Calculations on a C atom (bonded to H and 2 C; one of 3 alike) of intact adsorbed pyridine on amorphous Al2O3 with 7.2 OH per nm² (coverage 0.90 per nm²) with r2SCAN ΔSCF on r2SCAN+rVV10 geometries (remark: not checked against measurements; one small patch, and a learned potential made the glass; the surface is metastable, as it has a lower form) yield a core-level C 1s binding-energy shift relative to C bonded to H and 2 C in gaseous pyridine, a mean over 3 such atoms of 0.22 eV, an initial-state part of the C 1s shift (relative to C bonded to H and 2 C in gaseous pyridine, a mean over 3 such atoms) of 1.07 eV and a final-state (screening) part of the C 1s shift (relative to C bonded to H and 2 C in gaseous pyridine, a mean over 3 such atoms) of -0.85 eV.
With LAK on r2SCAN+rVV10 geometries, we obtain for HfS2 (P-3m1) with Br on 5.56% of the S sites (1.7×10²¹ cm⁻³) (bulk layered crystal, periodic array of neutral dopants, at the undoped r2SCAN+rVV10 lattice, no spin-orbit coupling) (remark: the same calculation in HSE06 missed its lab check) a theoretical band gap change of the undoped host at the same electron concentration in a jellium background of 0.033 eV, an optical effective mass of the undoped host with the same number of electrons added in a jellium background of 0.751 m_e and a bare free-carrier plasmon energy of the impurity-free host with the same number of added electrons in jellium of 1.74 eV.
With HSE06-D3(BJ)//r2SCAN+rVV10, we obtain for the reaction Si-H* + Si(OEt)4 → Si-OEt* + SiH(OEt)3 (ligand's swap with surface hydrogen) on Si(100)-(2×1), with one H on each dimer atom (1.18 nm² cell) (remark: its k-points omit Γ, so the gap may be too wide) a theoretical initial band gap E_g of the thin slab with its surface states of 2.12 eV, a pre-reaction HOMO level of the slab relative to E_vac of -5.50 eV, an energy of the slab's lowest unoccupied state relative to the vacuum level before reaction of -3.38 eV, a theoretical E_LUMO − E_HOMO of the thin slab in the TS configuration (surface states counted) of 2.09 eV, a theoretical HOMO–LUMO gap of the thin slab after reaction (including surface states, any gaseous by-product removed) of 2.09 eV and a vacuum-referenced highest occupied level of the reacted slab once any volatile product has desorbed of -5.23 eV.
Calculations on the etch step *ZrF3 + HF(g) → *ZrF3-F + H (on 1 F) (HF splitting its H-F bond; once the site has reacted with 3 HF) on bare (001) surface of monoclinic ZrO2 (simulation cell of 1.07 nm²) with r2SCAN+rVV10 (remark: the surface is metastable, as it has a lower form) yield a zero-point contribution to the activation barrier measured from the adsorbed reactant of -0.02 eV, a transition-state ZPVE relative to that of the separated reactants of 0.06 eV and a change in zero-point energy upon adsorption, before reaction of 0.08 eV.
Calculations on the reaction Ta(HI)(NH)I4* → Ta(NH)I4* + HI* on N-terminated ε-TaN(10-11) with harmonic transition-state theory on r2SCAN+rVV10//rev-vdW-DF2 (remark: the same calculation in rev-vdW-DF2 missed its lab check on barriers; further bonds break past the saddle) yield a 200 °C forward rate constant, log10(k/s⁻¹) of 12.2, a 300 °C forward rate constant, log10(k/s⁻¹) of 12.2 and a 400 °C forward rate constant, log10(k/s⁻¹) of 12.3.
Calculations on P21/c HfO2 with 6.25% of the cations replaced by La and 6.25% by V (cell and ions relaxed to zero stress, single Hf28La2V2O64 SQS cell) with PBEsol (remark: not checked against measurements) yield a minimum pseudocubic lattice parameter of 5.117 angstrom, a pseudocubic lattice parameter b_pc, with a_pc ≤ b_pc ≤ c_pc of 5.172 angstrom and a maximum pseudocubic lattice parameter of 5.345 angstrom.
With HSE06 at r2SCAN's lattice, we obtain for a Cu_Zn-Na_Zn pair in ZnO (charge state 0, Cs symmetry) a mean separation of the defect's sodium atom from 4 neighbouring oxygen atoms of 2.190 angstrom.
With PBEsol on r2SCAN+rVV10 geometries, we obtain for wurtzite ZnO(0001) sandwiched between short-circuited Re(0001) electrodes (8 cation planes thick, hcp Re strained to fit the film, single domain) (remark: not checked against measurements; an interface reacted; a band edge is near the Fermi level in r2SCAN+rVV10, so carriers may spill into the film) a through-thickness electric field in the film (positive along P, negative against it) of 3.9 MV/cm.
With r2SCAN-D4//ωB97X-D3(BJ), we obtain for the gas-phase ligand exchange SiI2(CH3)(N(CH3)2) + HI → SiI3N(CH3)2 + CH4 (remark: the same calculation in ωB97M-V missed its lab check on activation energies) an activation enthalpy at 298 K relative to the separated reactants on the singlet surface of 175.1 kJ mol⁻¹.
Calculations on the H adatom on N-precovered, Si-terminated Mo3Si(110) (11.8 N/nm²) (in-plane cell area 1.35 nm²) with optB88-vdW//rev-vdW-DF2 (remark: the same calculation in rev-vdW-DF2 missed its lab check on clean surfaces; the surface itself rearranges; the layer rearranges into a higher form than its reference, and a lower one may exist; the layer has a lower arrangement that the search missed; may include a further rebuilding of the surface) yield a ΔE_f (vs. H2(g)) of -1.17 eV and a coverage-induced change in adsorption energy from the clean surface (positive if weaker) of -1.15 eV.
With ωB97M-V//r2SCAN+rVV10, we obtain for the reaction CH3* + H* → CH4(g) (recombinative desorption) at two top atoms that face each other across a trough (Ga-CH3 and As-H) on otherwise adsorbate-free GaAs(110) surface (A = 1.35 nm² per surface cell) (remark: not checked against measurements) an E_rxn to fully separated products of -0.56 eV, a surface reaction energy excluding product desorption of -0.78 eV and a desorption energy of the volatile product of 0.22 eV.
With RPBE on rescaled rev-vdW-DF2 geometries, we obtain for subsurface boron occupying an interstitial position in Si-terminated tetragonal WSi2(112) (B areal density 1.2 nm⁻², energetically preferred site in the top 2.15 Å of the solid) (remark: the same calculation in rev-vdW-DF2 missed its lab check on pure metals) an E_abs(B) vs. BH3(g) − 3/2 H2(g) (exothermic if < 0) of -0.16 eV.
Calculations on a F_O-H_i pair in quartz-type GeO2 (charge 0, C1 symmetry, local vibrational mode: the 3rd highest of 3, a bend or wag of H across its bond to Ge, in a phonon gap) with PBEsol at r2SCAN's lattice (remark: its lab check passed, but had no case like this; may lie within the host's longitudinal optical band) yield a harmonic vibrational frequency of 602 cm⁻¹.
With HSE06, we obtain for Ga_Si near the SiO2/Al0.25Ga0.75N polar-face interfaces (a-SiO2/Al0.25Ga0.75N(000-1) N-face, interface 2, 5.8 Å into the a-SiO2, site bonded to 4 O) (remark: one site in one model; includes a wider rearrangement of the stack; involves a charge at which the stack's own anions bond to each other; this method missed its lab check) a Fermi level position above the Al0.25Ga0.75N VBM where the stable charge state changes between +1 and -1 of 0.81 eV, a (+1/-1) charge transition level below the CBM of Al0.25Ga0.75N of 2.91 eV, a Fermi level above the amorphous SiO2 VBM at which charge states +1 and -1 have equal formation energy of 1.64 eV and a (+1/-1) charge transition level below the CBM of amorphous SiO2 of 5.83 eV.
With r2SCAN+rVV10//rev-vdW-DF2, we obtain for CH3CH(CH3)NCHCNCH(CH3)CH3 adsorbed on Co/Si-terminated CoSi(100) precovered with 12.8 Si per nm² (1.56 nm² cell) (remark: the same calculation in rev-vdW-DF2 missed its lab check on clean surfaces; the slab's lower magnetic state isn't used) a formation energy taking CH4(g), NH3(g) and H2(g) as reference states of 6.91 eV and a coverage-induced change in adsorption energy from the clean surface (positive if weaker) of 0.68 eV.
Calculations on Vac_Nb migration in NbSi2 (P6_222) (self-diffusion, chemical potentials bounded by the elemental phases or spontaneous vacancy formation, competing compounds not considered) with optB86b-vdW on r2SCAN geometries (remark: the same calculation in r2SCAN missed its lab check; an upper bound; diffusion in real samples may be far faster) yield a diffusion activation energy at the equilibrium vacancy concentration under Nb-rich conditions of 8.21 eV and a diffusion activation energy at the equilibrium vacancy concentration under Si-rich conditions of 6.62 eV.